{"formula": "wurtzite AlN with Ga on 4.17% of the cation sites and Lu on 4.17% of the cation sites", "case": "stress-free, one quasi-random Al44Ga2Lu2N48 cell", "xc": "r²SCAN+rVV10", "Bader charge of Al (average) [e]": 2.50, "Bader charge of Ga (average) [e]": 1.65, "Bader charge of Lu (average) [e]": 1.93, "Bader charge of N (average) [e]": -2.44}
{"formula": "reaction Mo((CH3)3CN)2(N(CH3)2)2* → Mo(CH3C(CH2)(CH3)N)((CH3)3CN)(N(CH3)2)2* + H* on Si-terminated hexagonal MoSi2(10-11)", "xc": "harmonic transition-state theory on optB88-vdW//rev-vdW-DF2", "remark": "the same calculation in rev-vdW-DF2 missed its lab check on barriers; a lower path, on which other bonds change too, may exist", "log10(k_f/s⁻¹) at 200 °C": -3.2, "log10(k_f/s⁻¹) at 300 °C": -0.5, "log10(k_f/s⁻¹) at 400 °C": 1.5, "log10 of the site-normalized backward rate constant in s⁻¹ at unit coverages, 300 °C": -5.6, "common logarithm of the reaction probability per molecule striking the surface from the gas at 300 °C": -4.6}
{"formula": "clean (0001) facet of Ru", "case": "(cyclopentadienyl)tris(dimethylamido)hafnium adsorbed on a full inhibitor layer of butanoic acid (bound by nPrCOOH → C4H7O2* + ½ H2; 6.3 per nm²), A = 1.57 nm², P = 10 Pa", "xc": "transition-state theory on optB88-vdW//r²SCAN+rVV10", "remark": "not checked against measurements; with estimated vibrations", "log10 θ_eq of the intact molecule at 250 °C, neglecting reactions": -8.3}
{"formula": "polar orthorhombic HfO2 (space group Pca2_1) with 12.5% of the cations replaced by Sc and 6.25% of the anions replaced by F", "case": "stress-free, Hf28Sc4O60F4 SQS supercell, one configuration", "xc": "DFT-LDA", "mean static k value at fixed strain": 20.0, "static dielectric constant along the long a axis at fixed strain": 18.2, "static relative permittivity ε_r along the b axis at constant strain": 21.2, "clamped static relative permittivity along the polar axis c": 20.8}